{"compound": "AlSbSe", "space_group": "Pm", "method": "r2SCAN+rVV10", "modulus of rigidity [GPa]": 14, "Young's modulus of elasticity [GPa]": 35}